Calculated properties

r²SCAN gives Pt5GeSi (space group P4/mmm) a g(E_F) of 0.12 per eV per atom.
r²SCAN predicts that Pd2Pt12B5 (space group C2/m) has a g(E_F) of 0.51 per eV per atom.